double perovskite La2LiO6Ru, biaxially strained by +2.4% in the (001) plane, cell otherwise fixed by PBEsol → onset of strong absorption (10 per μm) 1.905 eV, reflectance at 589 nm 32.17 %, refractive index at 589 nm 3.252, extinction coefficient at 589 nm 1.047, refractive index at 193 nm 2.244, extinction coefficient at 193 nm 1.250
Ba3As2S8 (P-3m1), +1.5% biaxial strain in the (0001) plane by LDA → onset of strong absorption (10 per μm) 2.855 eV, reflectance at 589 nm 22.71 %, refractive index at 589 nm 2.812, extinction coefficient at 589 nm 0.145, refractive index at 193 nm 1.982, extinction coefficient at 193 nm 2.057
Sr2ZrSnO6 (P4/mmm) by r²SCAN → onset of strong absorption (10 per μm) 5.108 eV, reflectance at 589 nm 11.54 %, refractive index at 589 nm 2.029, extinction coefficient at 589 nm 0.000, refractive index at 193 nm 2.671, extinction coefficient at 193 nm 0.970
orthorhombic GeH4 (germane) (P2_12_12_1, No. 19) by rev-vdW-DF2 → onset of strong absorption (10 per μm) 6.240 eV, reflectance at 589 nm 7.013 %, refractive index at 589 nm 1.720, extinction coefficient at 589 nm 0.000, refractive index at 193 nm 2.875, extinction coefficient at 193 nm 0.304
orthorhombic AgCNTe (Pnnm, No. 58) by PBEsol → onset of strong absorption (10 per μm) 2.643 eV, reflectance at 589 nm 21.77 %, refractive index at 589 nm 2.709, extinction coefficient at 589 nm 0.306, refractive index at 193 nm 1.675, extinction coefficient at 193 nm 1.077
monoclinic Ca2O8Si3 (C2/m, No. 12), biaxially strained by +1% in the (001) plane, cell otherwise fixed by r²SCAN → onset of strong absorption (10 per μm) 6.691 eV, reflectance at 589 nm 7.709 %, refractive index at 589 nm 1.769, extinction coefficient at 589 nm 0.000, refractive index at 193 nm 2.058, extinction coefficient at 193 nm 0.112
Pb2CuInO3S (P4/nmm) by PBEsol → onset of strong absorption (10 per μm) 1.626 eV, reflectance at 589 nm 31.19 %, refractive index at 589 nm 3.255, extinction coefficient at 589 nm 0.903, refractive index at 193 nm 1.829, extinction coefficient at 193 nm 2.061
orthorhombic Ga2NP (Amm2, No. 38) by r2SCAN+rVV10 → onset of strong absorption (10 per μm) 2.154 eV, reflectance at 589 nm 28.78 %, refractive index at 589 nm 3.247, extinction coefficient at 589 nm 0.447, refractive index at 193 nm 1.857, extinction coefficient at 193 nm 2.157
orthorhombic AgCaSb (Pnma, No. 62) by r²SCAN → onset of strong absorption (10 per μm) 1.604 eV, reflectance at 589 nm 45.27 %, refractive index at 589 nm 4.588, extinction coefficient at 589 nm 1.520, refractive index at 193 nm 1.340, extinction coefficient at 193 nm 1.653
orthorhombic F8InNb (Amm2, No. 38) by TASK → onset of strong absorption (10 per μm) 6.398 eV, reflectance at 589 nm 4.570 %, refractive index at 589 nm 1.544, extinction coefficient at 589 nm 0.000, refractive index at 193 nm 1.928, extinction coefficient at 193 nm 0.159
hexagonal WO3 (tungsten(VI) oxide) (P6_322, No. 182), at the lattice parameters of TeO3 by PBEsol → onset of strong absorption (10 per μm) 2.115 eV, reflectance at 589 nm 37.85 %, refractive index at 589 nm 4.150, extinction coefficient at 589 nm 0.430, refractive index at 193 nm 0.755, extinction coefficient at 193 nm 1.185; vs lab value: unstrained WO3 (P21/c): refractive index 2.5 (single crystal, 298 K, mean of principal indices, modified Chaulnes method)
rhombohedral Bi6O8Se (R-3, No. 148), at the lattice parameters of Bi6O8S by PBEsol → onset of strong absorption (10 per μm) 2.349 eV, reflectance at 589 nm 32.63 %, refractive index at 589 nm 3.659, extinction coefficient at 589 nm 0.134, refractive index at 193 nm 1.824, extinction coefficient at 193 nm 2.042
rhombohedral ordered Cs0.5Na0.5O4Br0.5Cl0.5 (R3m, No. 160) by evGW0@r2SCAN → onset of strong absorption (10 per μm) 9.756 eV, reflectance at 589 nm 4.186 %, refractive index at 589 nm 1.514, extinction coefficient at 589 nm 0.000, refractive index at 193 nm 1.595, extinction coefficient at 193 nm 0.000
hexagonal SbF3 (antimony trifluoride) (P6_3/mmc, No. 194) by HSE06 → onset of strong absorption (10 per μm) 5.558 eV, reflectance at 589 nm 10.11 %, refractive index at 589 nm 1.932, extinction coefficient at 589 nm 0.000, extinction coefficient at 193 nm 0.865; vs lab value: SbF3 (Ama2): refractive index 1.574 (at 589 nm, least principal value)
BaSnO2 (Pmmn) by rev-vdW-DF2 → onset of strong absorption (10 per μm) 1.475 eV, reflectance at 589 nm 13.48 %, refractive index at 589 nm 2.106, extinction coefficient at 589 nm 0.301, refractive index at 193 nm 1.856, extinction coefficient at 193 nm 1.419
tetragonal AgBaPTe4 (I-4, No. 82) by r²SCAN → onset of strong absorption (10 per μm) 1.223 eV, reflectance at 589 nm 25.89 %, refractive index at 589 nm 2.956, extinction coefficient at 589 nm 0.551, refractive index at 193 nm 1.781, extinction coefficient at 193 nm 1.736